formula & system & functional & remark & result \\
\hline
α-cristobalite SiO$_2$(101) with single silanols (one OH per surface Si) at 4.9 per nm² & reaction O-W(NtBu)2(NMe2)* + OH → O-W(NtBu)2(OH)* + NMe2 (ligand's substitution by a radical; following O-H* + W(NtBu)2(NMe2)2 → O-W(NtBu)2(NMe2)* + HNMe2; the grafted W is bonded to one O of the surface), surface cell area 1.63 nm² & ωB97M-V//r2SCAN+rVV10 & not checked against measurements; depends on whether the radical takes a hydrogen bond; the surface has already gained unpaired spins & activation energy from the adsorbed state 0.45 eV; E$_a$,overall incl. desorption (largest energy increase from any state to a later one) 0.83 eV \\
hydroxylated m-ZrO$_2$(001), OH_br density = 7.5 nm⁻² (br = bridging) & reaction O-H* + Ta(NMe2)5 → O-Ta(NMe2)4* + HNMe2 (first ligand exchange), surface cell area 1.07 nm² & RPBE//r2SCAN+rVV10 & r2SCAN+rVV10 missed its lab check on barriers; crowded by its periodic images & activation energy from the adsorbed state 0.85 eV; saddle-point energy relative to the separated reactants 1.83 eV; backward barrier from the adsorbed products 1.01 eV \\
fluorine-terminated silicon (110) with one Si-F bond per top-layer atom & etch step (*Si)(*SiF)2SiF + Cl(g) → (*Si)(*SiF)SiClF + *SiF• (Cl• breaking the Si-Si chain bond), 1.25 nm² supercell & RPBE//r2SCAN+rVV10 & r2SCAN+rVV10 missed its lab check on barriers; a barrierless path may exist; a lower path may exist; any barrier to the etchant's arrival is left out; other bonds change too; semilocal DFT tends to lower or remove radicals' barriers; the saddle covers only a later part of the step; the saddle may be that of another motion & activation energy E$_a$ referenced to the path's starting point 1.44 eV \\
InGaZnO$_4$ in the amorphous state & reaction Ga-O + H2O → Ga-OH + H-O of one molecule with one Ga-O bond, at one typical 1.84 Å bond of the attacked GaO4 unit, leaving O shared by 2 Ga and 1 Zn, its other bonds at 115° and 122° to this one & PBE0-D3(BJ) on r2SCAN+rVV10 geometries & barely checked against measurements; a learned potential made the glass; other bonds change too; probably about 0.2 eV too low, to judge by coupled cluster on molecules; the search is unsure in glasses with a metal; includes the molecule's move from another atom, where it may react more easily; the attacked bond doesn't fully break; a higher saddle may lie on the way & activation energy E$_a$ from the lowest-energy pre-reaction state at the bond 1.18 eV \\
Si$_{0.5}$Ge$_{0.5}$(100)(2×1)-H with all dimer atoms singly H-terminated & reaction Si-H* + MgCp2 → Si-Mg(C5H5)* + CpH (ligand exchange on a hydrogen-ended surface), surface cell area 1.22 nm² & ωB97M-V//r2SCAN+rVV10 & not checked against measurements; one random arrangement of the alloy & activation energy from the adsorbed state 1.62 eV; saddle-point energy relative to the separated reactants 1.02 eV; backward barrier from the adsorbed products 0.84 eV; E$_a$,overall incl. desorption (largest energy increase from any state to a later one) 1.62 eV \\
ZrF$_4$(100) in the β phase & ligand transfer F* + SiHCl(CH3)2 → H* + SiFCl(CH3)2, which hands H to a top Zr atom (originally bonded to 6 F), surface unit cell of 1.54 nm² & HSE06-D3(BJ)//r2SCAN+rVV10 & r2SCAN+rVV10 missed its lab check on barriers; a lower path may exist & activation energy from the adsorbed state 0.92 eV; transition-state energy vs. reactants at infinite separation 0.21 eV; backward barrier from the adsorbed product state 0.36 eV; E$_a$,overall (largest rise from any state to a later one, incl. desorption) 1.69 eV \\
β-Si$_3$N$_4$(0001) with surface Si-H and NH densities of 6.0 and 6.0 nm⁻² & etch step (*N)2(*NH)SiH + H2O(g) → (*N)(*NH)SiH(OH) + *NH (H2O breaking the Si-N back bond (to *N)), 1.50 nm² supercell & rev-vdW-DF2//r2SCAN+rVV10 & r2SCAN+rVV10 missed its lab check on barriers & activation energy from the adsorbed state 1.36 eV; relative TS energy (separated reactants = 0) 0.99 eV; reverse activation energy 0.31 eV; largest energy rise from any state to a later one on the reaction profile (overall barrier) 1.36 eV \\
LaF$_3$(0001) & ligand transfer F* + SiHCl3 → Cl* + SiHFCl2, which hands Cl to a top La atom (originally bonded to 9 F), surface unit cell of 1.33 nm² & r2SCAN+rVV10 & this method missed its lab check on barriers; a higher saddle may lie on the way; other bonds change too & activation energy from the adsorbed state 0.22 eV; transition-state energy vs. reactants at infinite separation -0.54 eV; backward barrier from the adsorbed product state 0.61 eV \\